Crystal & System & Functional & Remark & Result \\
\hline
In2O3(111) (bixbyite, Ia-3, fluorinated surface, 3.4 F/nm²) & ligand transfer F* + HCl → Cl* + HF, which hands Cl to a top In atom (originally bonded to 3 O and 3 F), surface unit cell of 1.78 nm² & r²SCAN+rVV10 & the reagent may bind far more strongly at the surface's O & zero-point vibrational energy correction to the barrier from the adsorbed state -0.01 eV; ΔZPE_ads (before reaction) 0.04 eV \\
first transition state in the aqueous oxidation of the Si-Si bond of Si(OH)2-Si on an edge of a ten-atom cage cut from silicon and capped with H, as on a (100) face (a cluster model of silicon) by H2O2 with F⁻ & 3 further explicit waters, etchant at 1 mol/L, its parts already together, multistep oxidation; at this point: Si-F forms & ωB97M-V/SMD//B3LYP-D4 & - & Wiberg bond order (WBO) of the silicon–silicon bond to the leaving group 0.85; q_IAO(central Si) 1.19 e; IAO atomic charge on the departing Si atom -0.07 e; Wiberg bond index of the forming Si–F bond 0.18 \\
decomposition of surface-bound OCFO to surface-bound CO2 and fluorine adatom on Cu(111) & - & rev-vdW-DF2 & - & d(C–F) at the transition state for the bond being cleaved 1.62 Å; ν_imag of the transition state (magnitude, slab frozen) 70 1/cm; q_Bader(ads) at the TS -0.76 e; zero-point energy correction to the forward activation energy -0.06 eV \\
transition state 2 for aqueous-phase rupture of the Mo–O bond by F⁻ in a MoO2(OH)-OMoO2OH cluster representing MoO3 & 1 further explicit water, etchant at 1 mol/L, a path on which the metal first binds the new group; at this point: Mo-O breaks and 2 H transfers & ωB97M-V/SMD//B3LYP-D4 & - & Wiberg bond order between the central Mo and the leaving O 0.14; q_IAO(central Mo) 1.93 e; IAO atomic charge on the departing O atom -0.78 e \\